r²SCAN predicts that Ti2ZnRh5 (I4/mmm) has an E_f of -0.70 eV per atom.
vdW-DF2 gives cubic BCo6Hf2 (Fm-3m) an E_f of -0.42 eV per atom.
HSE06 predicts that triclinic Cd2NiC10N4O8H14Cl4 (P-1) has an E_f of -0.67 eV per atom.
optPBE-vdW gives rhombohedral CuO3Os (R-3) (remark: doubtful: it relaxed to a cell whose proportions differ from the given one's by over 8%) an E_f of -0.84 eV per atom.
PET-OMAD-S (machine-learned potential) gives Ag5Cu3 (I4mm) an E_f of 0.07 eV per atom.
vdW-DF predicts that trigonal Cu4Ni5SbSn2 (P3m1) (remark: doubtful: it includes the strain energy of another functional's geometry) has an E_f of 0.19 eV per atom.
BLYP predicts that trigonal V2W7 (P-3m1) (remark: doubtful: it includes the strain energy of another functional's geometry) has an E_f of -0.06 eV per atom.
vdW-DF2 predicts that trigonal Ag2LaNaP2 (P-3m1) has an E_f of -0.67 eV per atom.
rev-vdW-DF2 predicts that SnAu2F8 (P-1) has an E_f of -1.60 eV per atom.
PBEsol gives CrAg3 (Pm-3m) an E_f of 0.32 eV per atom.
TM gives AuCuAs2O2Se2 (P-4m2) an E_f of -0.30 eV per atom.
PBEsol predicts that tetragonal ordered Mg0.125Zn0.875Te (I-42m) has an E_f of -0.45 eV per atom.